formula & case & theory & remark & result \\
\hline
V_O with added Cl near the a-SiO$_{2}$/a-InGaZnO$_{4}$ interface & in the amorphous SiO$_{2}$, 0.3 Å away from interface 1 & HISS & one site in one model; not checked against measurements & binding energy of Cl relative to a free Cl atom (positive if bound), charge state +1 before and after binding 3.53 eV; E$_{b}$(Cl) at E$_{F}$ = E$_{C}$ of a-InGaZnO$_{4}$ (vs. free Cl atom, E$_{b}$ > 0 means bound) 3.00 eV \\
As dangling bond (backed by one Al, one Ga and one In) with added Cl near the interface of Al2O3 on As-terminated In0.5Ga0.5As(001) & 0.8 Å deep in In$_{0.5}$Ga$_{0.5}$As, measured from interface 2, its As-terminated (001) bottom face adjoining Al$_{2}$O$_{3}$ & HISS & one site in one model; the site was built around H, so may be tight; a lower structure may be missing; the passivant doesn't stay bonded at the defect; includes a wider rearrangement of the stack; the defect moves or rebonds away from this site; not checked against measurements & BE w.r.t. free Cl atom (positive = bound, E$_{F}$ at In$_{0.5}$Ga$_{0.5}$As CB edge) 3.24 eV \\